Simulation summary

Compound, Space group, System, Theory, Result
Mn3Co2RuAs3, "Amm2, orthorhombic", -, DFT (r2SCAN), total magnetic moment per atom 1.4 μB/atom
Ta3GaSi, Pmc21, -, DFT (r2SCAN), K0 211 GPa
Cs4V2O7, C2/m, -, r2SCAN+U, total magnetic moment per atom 0.0 μB/atom
Ca2Ga2O5, "Ima2, orthorhombic", -, DFT (r2SCAN), total magnetic moment per atom 0.0 μB/atom
Li2AgSb, "F-43m, cubic", -, DFT (r2SCAN), modulus of elasticity in shear 24 GPa; Young's modulus 63 GPa
Pd4InSi, Pmc21, (001) surface, DFT (r2SCAN), E_surf 1.4 J/m2
CdZn4S5, "Imm2, orthorhombic", -, DFT (r2SCAN), modulus of elasticity in shear 31 GPa; Young's modulus 81 GPa
Ni3AlO6, "P-3m1, trigonal", -, "r2SCAN+DMFT at 600 K, paramagnetic", maximum DMFT instantaneous local moment √⟨m_z²⟩ 1.89 μ_B; largest long-lived local moment along one axis in paramagnetic DMFT 1.85 μ_B; DMFT band gap in the paramagnetic phase 0.0 eV
LiCo5S8, "F-43m, cubic", -, DFT (r2SCAN), modulus of elasticity in shear 40 GPa; Young's modulus 106 GPa
CaIr3Ga2, P6/mmm, -, DFT (r2SCAN), K0 174 GPa
Sb4Se3S3, Pmc21, -, r2SCAN+rVV10, modulus of elasticity in shear 14 GPa; Young's modulus 35 GPa
KZrS2F, "P2_1/m, monoclinic", -, "diffusion Monte Carlo on cohesion (with LDA's fixed nodes, against r2SCAN+rVV10)", DMC correction to the cohesive energy -0.15 eV/atom